DFT results

- CaFe2C2 (I4/mmm, #139): HSE06 calculated energy gap 0.00 eV
- plutonium monosilicide (Pnma, #62): r²SCAN calculated energy gap 0.00 eV
- HfTi3O8 (R-3m): GW (G₀W₀@r2SCAN) calculated energy gap 2.53 eV
- NpN2 (Fm-3m, #225): LDA calculated energy gap 0.00 eV
- Co2Ag2CuIr (C2/m, #12): HSEsol calculated energy gap 0.00 eV
- selenium (C2221, #20), +0.5% strain applied along the [100] axis: CAM-B3LYP calculated energy gap 4.36 eV [lab value: unstrained Se (grey selenium): band gap = 1.8 eV (300 K)]
- Lu9Al3O2 (P-3m1, #164): HSE06 calculated energy gap 0.00 eV
- MgLa4Ag2Zn (R-3m), on the lattice of MgSc4Ag2Zn: HSE06 calculated energy gap 0.00 eV